First-principles data

crystal & symmetry & system & functional & remark & result \\
\hline
orthorhombic YB2C & Pbam & - & PET-OMat-S (machine-learned potential) & - & atomic volume 10.7 Å^3/atom \\
Sr4RhAg2 & - & (110) thin film, about 13 Å thick, orientation given in the ordered crystal's axes, with barium in place of the outermost strontium & DFT-LDA & - & workfunction 1.55 eV \\
Pt4In & Imma & - & PET-OMat-S (machine-learned potential) & - & atomic volume 16.7 Å^3/atom \\
monoclinic Nb3WMo2 & Cm & - & optB88-vdW & doubtful: it includes the strain energy of another functional's geometry & ΔHf -0.09 eV per atom \\
rhombohedral Sr2RhGa (11-20) & R3m & 8.6 Å thick film & vdW-DF-cx & - & workfunction 2.08 eV \\
CoAgCu4 & P4mm & neutral Co vacancy, 54-atom cell, from the pure elements & DFT (r2SCAN) & - & formation energy 0.80 eV \\
cubic MgHfNiZn (110) & F-43m & 8.9 Å thick film & HISS+SOC & doubtful: it includes the strain energy of another functional's geometry & surface energy 1.55 J/m2 \\
monoclinic CdZn2O3 & Cc & neutral hydrogen at an interstitial site, relative to the pure elements, supercell of 36 atoms & r²SCAN+rVV10 & doubtful: it includes the strain energy of another functional's geometry & formation energy 0.38 eV \\